First-principles data

RPBE gives rhombohedral SbBP<sub>2</sub> in R3m a mean density of states in a window of roughly ±0.2 eV centred on E<sub>F</sub> of 0.295 states/eV per atom and an average electron speed at the Fermi level of 5.426 10⁵ m/s.

LAK predicts that hexagonal intermetallic NiCu in P-6m2 (remark: doubtful: the k-mesh, or the interpolation on it, may be too coarse) has a mean density of states in a window of roughly ±0.2 eV centred on E<sub>F</sub> of 0.759 states/eV per atom and an average electron speed at the Fermi level of 3.801 10⁵ m/s.

revPBE gives a sheet of ZrTiP2Br2 (remark: doubtful) a mean density of states in a window of roughly ±0.2 eV centred on E<sub>F</sub> of 0.358 states/eV per atom.

LDA predicts that tetragonal chromium cobalt thallium selenide CrCo<sub>3</sub>Tl<sub>2</sub>Se<sub>4</sub> in P-4m2 (remark: doubtful) has a mean density of states in a window of roughly ±0.2 eV centred on E<sub>F</sub> of 0.566 states/eV per atom, a spin polarisation near the Fermi level of 30.48 % and a largest atomic spin magnetic moment of 2.301 μB.

PBE predicts that tetragonal niobium thallium aluminum arsenide NbTlAlAs<sub>2</sub> in P-4m2 has a mean density of states in a window of roughly ±0.2 eV centred on E<sub>F</sub> of 0.517 states/eV per atom.

PBEsol predicts that CrB-type ThIr has a mean density of states in a window of roughly ±0.2 eV centred on E<sub>F</sub> of 0.598 states/eV per atom, an average electron speed at the Fermi level of 6.107 10⁵ m/s, a polycrystalline shear modulus in the Voigt-Reuss-Hill approximation of 24.26 GPa, a VRH Young's modulus of 68.99 GPa, a Poisson's ratio (Voigt–Reuss–Hill average) of 0.422 and a speed of sound (longitudinal, polycrystalline) of 3.406 km s⁻¹.

r2SCAN gives tetragonal niobium dioxide in I4<sub>1</sub>/amd (uniaxial strain ∥ [110]: +0.5%) a mean density of states in a window of roughly ±0.2 eV centred on E<sub>F</sub> of 0.240 states/eV per atom, a strain energy per atom of 0.212 meV/atom and a uniaxial stress (+ tensile, − compressive) of 1.234 GPa.

PBEsol gives orthorhombic NbNF in Cmmm a mean density of states in a window of roughly ±0.2 eV centred on E<sub>F</sub> of 0.521 states/eV per atom.